{"formula": "F⁻ formation from gaseous TiF(NH₂) by electron-induced ion-pair dissociation, leaving Ti(NH₂)⁺", "xc": "ωB97M-V//ωB97X-D3(BJ)", "remark": "not checked against measurements", "thermochemical threshold energy at 0 K [eV]": 9.29}
{"formula": "dissociative electron attachment to gas-phase C₂H₆ yielding CH₃⁻ + CH₃", "case": "parent molecule: ethane", "xc": "CCSD(T)//ωB97X-D3(BJ)", "remark": "not checked against measurements", "thermochemical threshold energy at 0 K [eV]": 3.72}
{"formula": "the gas-phase ion-pair formation e⁻ + C2F5Cl → CF2ClCF2⁺ + F⁻ + e⁻", "case": "parent molecule: chloropentafluoroethane", "xc": "B2GP-PLYP-D3(BJ)//ωB97X-D3(BJ)", "remark": "not checked against measurements", "thermochemical threshold energy at 0 K [eV]": 10.80}
{"formula": "the gas-phase dissociative ionization e⁻ + InH3(OH2) → InH3⁺ (as loosely held pieces) + H2O + 2 e⁻", "xc": "PBE0-D3(BJ)//ωB97X-D3(BJ)", "remark": "not checked against measurements", "thermochemical threshold energy at 0 K [eV]": 9.87}
{"formula": "gas-phase electron-impact dissociative ionization e + AlH(OH₂) → AlH⁺ + H₂O + 2e", "xc": "CCSD(T)//ωB97X-D3(BJ)", "remark": "not checked against measurements; a structure keeps a stray imaginary mode", "thermochemical threshold energy at 0 K [eV]": 8.65}
{"formula": "the gas-phase dissociative ionization e⁻ + MoMe(CO)2 → Mo(CO)2 + CH3⁺ + 2 e⁻", "xc": "B2GP-PLYP-D3(BJ)//ωB97X-D3(BJ)", "remark": "not checked against measurements; a ground state's spin is unsure", "thermochemical threshold energy at 0 K [eV]": 12.34}
{"formula": "gas-phase dissociative ionization e⁻ + AlCl(OtBu) → Al(OtBu)⁺ + Cl + 2 e⁻", "xc": "B2GP-PLYP-D3(BJ)//ωB97X-D3(BJ)", "remark": "not checked against measurements", "thermochemical threshold energy at 0 K [eV]": 11.37}
{"formula": "loss of Cl⁻ from C₂H₅Cl on gas-phase electron attachment to leave neutral C₂H₅", "case": "parent molecule: chloroethane", "xc": "B2GP-PLYP-D3(BJ)//ωB97X-D3(BJ)", "remark": "not checked against measurements", "thermochemical threshold energy at 0 K [eV]": -0.03}
{"formula": "the gas-phase ion-pair formation e⁻ + RuF(CO)2 → RuF(CO)⁻ + CO⁺ + e⁻", "xc": "r2SCAN-D4//ωB97X-D3(BJ)", "remark": "not checked against measurements", "thermochemical threshold energy at 0 K [eV]": 14.14}
{"formula": "gas-phase dissociative ionization e⁻ + InMe3(NHMe2) → InMe2(NHMe2) + CH3⁺ + 2 e⁻", "xc": "ωB97M-V//ωB97X-D3(BJ)", "remark": "not checked against measurements", "thermochemical threshold energy at 0 K [eV]": 12.62}
{"formula": "electron-attachment-induced fragmentation of vapor-phase TiOBr₂ into TiOBr⁻ and neutral Br", "xc": "r2SCAN-D4//ωB97X-D3(BJ)", "remark": "not checked against measurements", "thermochemical threshold energy at 0 K [eV]": 2.44}
{"formula": "gas-phase ion-pair formation e⁻ + TeEtF → TeF⁻ + C2H5⁺ + e⁻", "xc": "ωB97M-V//ωB97X-D3(BJ)", "remark": "not checked against measurements", "thermochemical threshold energy at 0 K [eV]": 8.09}